Calculated properties

Q: What does r2SCAN+rVV10 with HSE06 band edges give for P21/m HfSe3(001) on I-42d CuInS2(110)?
A: The valence offset (film less substrate) is -0.221 eV and the conduction offset (film less substrate) is -0.583 eV.

Task: estimate the r2SCAN+rVV10 with HSE06 band edges result for ZnSe(110) on Cu$_{2}$ZnGeSe$_{4}$(101), coincidence cell 3.
Answer: valence offset (film less substrate) -0.927 eV and conduction offset (film less substrate) 0.619 eV

Task: estimate the r2SCAN+rVV10 with HSE06 band edges result for Zn$_{2}$V$_{2}$O$_{7}$(021) on HfS$_{2}$(0001).
Answer: valence offset (film less substrate) -2.01 eV and conduction offset (film less substrate) -0.406 eV

Q: What does r2SCAN+rVV10 with HSE06 band edges give for AlP(110) on MgTe(11$\bar{2}$0)?
A: The valence offset (film less substrate) is 0.267 eV and the conduction offset (film less substrate) is -0.581 eV.

Q: What does r2SCAN+rVV10 with HSE06 band edges give for TaON(111) on Ag$_{2}$ZnSnS$_{4}$(110)?
A: The valence offset (film less substrate) is -0.939 eV and the conduction offset (film less substrate) is 0.813 eV.

Task: estimate the r2SCAN+rVV10 with HSE06 band edges result for CdAs$_{2}$(100) on AlAs(111)A.
Answer: valence offset (film less substrate) 0.629 eV and conduction offset (film less substrate) -0.442 eV

Task: estimate the r2SCAN+rVV10 with HSE06 band edges result for AlF$_{3}$(01$\bar{1}$2) on rhombohedral Al$_{2}$O$_{3}$(01$\bar{1}$2).
Answer: valence offset (film less substrate) -2.10 eV and conduction offset (film less substrate) 0.453 eV

Q: What does r2SCAN+rVV10 with HSE06 band edges give for Ia-3 Sc2O3(110) on F-43m BN(110)?
A: The valence offset (film less substrate) is -1.91 eV and the conduction offset (film less substrate) is -2.01 eV.

Q: What does r2SCAN+rVV10 with HSE06 band edges give for SrCaSi(001) on ZnSiN$_{2}$(010), coincidence cell 3?
A: The valence offset (film less substrate) is 2.60 eV and the conduction offset (film less substrate) is -1.44 eV.

Task: estimate the r2SCAN+rVV10 with HSE06 band edges result for CaGa$_{4}$O$_{7}$(20$\bar{1}$) on BaCl$_{2}$(001).
Answer: valence offset (film less substrate) 0.710 eV and conduction offset (film less substrate) -1.06 eV

Q: What does r2SCAN+rVV10 with HSE06 band edges give for TiNiSn(110) on CuInSe$_{2}$(110)?
A: The valence offset (film less substrate) is 0.488 eV and the conduction offset (film less substrate) is 0.341 eV.

Task: estimate the r2SCAN+rVV10 with HSE06 band edges result for Ca$_{4}$Bi$_{2}$O(001) on YF$_{3}$(010).
Answer: valence offset (film less substrate) 7.59 eV and conduction offset (film less substrate) -1.81 eV

Task: estimate the r2SCAN+rVV10 with HSE06 band edges result for TlInS$_{2}$(0001) on tetragonal BaTiO$_{3}$(100).
Answer: valence offset (film less substrate) 3.01 eV and conduction offset (film less substrate) 0.510 eV

Q: What does r2SCAN+rVV10 with HSE06 band edges give for SnS(100) on HfS$_{3}$(001)?
A: The valence offset (film less substrate) is 1.80 eV and the conduction offset (film less substrate) is 1.09 eV.

Q: What does r2SCAN+rVV10 with HSE06 band edges give for YScO$_{3}$(100) on La$_{2}$Zr$_{2}$O$_{7}$(110)?
A: The valence offset (film less substrate) is -0.383 eV and the conduction offset (film less substrate) is 0.373 eV.

Q: What does r2SCAN+rVV10 with HSE06 band edges give for Mg$_{3}$P$_{2}$(110) on BaTe$_{2}$(112)?
A: The valence offset (film less substrate) is -0.957 eV and the conduction offset (film less substrate) is 0.194 eV.